4H-SiC (P63mc), Al on Si's site next to Ti on Si's site, 4H polytype, charge -1, on the Si site with 4 C at 1.89 to 1.90 Å and the Si site with 4 C at 1.88 to 1.89 Å, atom: Al with 4 C at 1.97 to 1.98 Å, part of the defect; DFT (r2SCAN); Al Bader charge q (ground state): 2.29 e
wurtzite AlN (P63mc), Li on Al's site next to Ti on Al's site, charge -1; DFT (r2SCAN); Al Bader charge (mean of 2 atoms, 3.4 Å from defect centre): 2.40 e; net Bader charge of one aluminum atom located 3.7 Å from the centre of the defect: 2.40 e; Al Bader charge (mean of 2 atoms, 4.1 Å from defect centre): 2.40 e; Al Bader charge (mean of 2 atoms, 4.3 Å from defect centre): 2.40 e; net Bader charge of one nitrogen atom located 4.3 Å from the centre of the defect: -2.40 e
α-aluminium oxide, pair made of Hf substituting for Al and a missing O atom, charge -3; DFT (r2SCAN); net Bader charge of one aluminum atom located 1.8 Å from the centre of the defect: 1.52 e; net Bader charge of one aluminum atom located 2.1 Å from the centre of the defect: 1.55 e; net Bader charge of one aluminum atom located 2.2 Å from the centre of the defect: 1.71 e; net Bader charge of one oxygen atom located 2.3 Å from the centre of the defect: -1.61 e; O Bader charge (mean of 2 atoms, 2.4 Å from defect centre): -1.61 e; net Bader charge of one oxygen atom located 2.5 Å from the centre of the defect: -1.64 e
bare Al(111), surface Al atom (bonded to 9 Al, and to C of the adsorbate; level with the adsorbate-free surface's top heavy atom) beside the adsorbed product of the step CCTBA → CO* + C11H10Co2O5* (CCTBA dissociates at its Co-C bond), coverage 0.91 per nm²; r2SCAN on r2SCAN+rVV10 geometries (remark: the product may have lower forms); ground-state QTAIM charge of Al: 0.62 e; Bader charge on core-ionised Al, counting the hole's positive charge: -0.72 e
(101)-oriented α-cristobalite SiO2 with a single-silanol surface concentration of 4.9 × 10¹⁴ cm⁻², Al atom (bonded to 3 C, and to O of the surface) of intact adsorbed Al(iPr)3, coverage 0.61 per nm²; r2SCAN on r2SCAN+rVV10 geometries; ground-state QTAIM charge of Al: 2.28 e; Bader charge on core-ionised Al, counting the hole's positive charge: 2.30 e; Bader electrons gained by the adsorbate upon core-hole creation (overestimates the charge transfer): 0.11
OH-covered β-Ga2O3(010) (terminal hydroxyl density 5.8 nm⁻², bridging hydroxyl density 5.8 nm⁻²), Al atom (in AlCl2; bonded to 2 Cl, and to 3 O of the surface) of the adsorbed product of the step O-H* + AlCl3 → O-AlCl2* + HCl, coverage 0.73 per nm²; r2SCAN on r2SCAN+rVV10 geometries (remark: the product may have lower forms); ground-state QTAIM charge of Al: 2.47 e; Bader charge on core-ionised Al, counting the hole's positive charge: 2.79 e; Bader electrons gained by the adsorbate upon core-hole creation (overestimates the charge transfer): 0.36
rhombohedral lanthanum aluminum oxide, aluminum–oxygen divacancy, charge -3, atom: Al with 5 O at 1.91 to 1.92 Å, 1.9 Å from the defect; DFT (r2SCAN) (remark: the vacancy's electrons may be shared out unevenly); Al Bader charge q (ground state): 1.76 e; shift in the QTAIM atomic charge of Al from its value in the defect-free crystal: -0.76 e
Al3Pd2 (No. 164), D513 structure; DFT (r2SCAN); QTAIM atomic charge of Al at the site neighbouring 6 Pd and 6 Al: 1.80 e; QTAIM atomic charge of Al at the site neighbouring 5 Pd and 6 Al: 1.72 e